| crystal | system | method | remark | bulk-normalized out-of-plane polarization at the film's midplane [%] |
|---|---|---|---|---|
| short-circuited TiN(111)/Al0.67Sc0.33N(0001)/TiN(111) capacitor with a wurtzite film and Ti-terminated electrodes | 8 cation planes thick, ordered alloy with zigzag chains of the rarer cation, rock-salt TiN strained to fit the film, abrupt single-domain model, with 1/3 N removed for each outermost cation at its top interface, polarized away from the top interface | r²SCAN+rVV10 | not checked against measurements; the electrode is strained by up to 5.6% | 107 |